Computed values

Q: What does PBEsol ΔSCF on r2SCAN geometries give for an Al atom (bonded to 5 O at 1.78 to 1.95 Å; 3.3 Å into the amorphous Al2O3 from the electrode's outer plane) in a stack of amorphous Al2O3 between TaN(001) electrodes with 4.8 more O per nm² (remark: atoms' shifts narrowly missed their lab check; one small model of the interface; the stack has a lower, rebuilt form; the oxide's binding energies are probably too high)?
A: The aluminum 2p photoelectron binding energy Eb below the Fermi level, calibrated to one experimental reference line is 75.19 eV.

Q: What does r2SCAN+rVV10 give for a freestanding (111)-oriented HfO2 thin film 5 cation layers thick, cut from the ferroelectric orthorhombic Pca2_1 phase (c as the polar axis, H⁺ adsorbed on the negative surface and O exchanged for N on the positive surface, 1 of each per cell of area 45 Å²) (remark: not checked against measurements)?
A: The deviation of the cation interplanar spacing d_1,2 from its bulk value (planes indexed from the surface with positive polarization charge) is -1.4 %, the deviation of the cation interplanar spacing d_2,3 from its bulk value (planes indexed from the surface with positive polarization charge) is 0.2 %, the deviation of the cation interplanar spacing d_3,4 from its bulk value (planes indexed from the surface with positive polarization charge) is 0.1 % and the deviation of the cation interplanar spacing d_4,5 from its bulk value (planes indexed from the surface with positive polarization charge) is -0.4 %.

Q: What does PBE0-D3(BJ)//ωB97X-D3(BJ) give for the gas-phase DEA channel Pd(O2CH) + e⁻ → Pd⁻ + O2CH (remark: not checked against measurements)?
A: The thermochemical onset at 0 K is 2.33 eV.

Q: What does r2SCAN-D4/SMD//B3LYP-D4 give for the aqueous cleavage of the Si-Si bond of SiH(OH)-SiH2 in the ring SiH(OH)(SiH2)3 (a cluster model of amorphous silicon) by HF2⁻ (3 further explicit waters, etchant at 1 mol/L, associative path) (remark: this method missed its lab check)?
A: The Gibbs free energy change from the separated reactants to the product complex at 25 °C is -137.6 kJ/mol.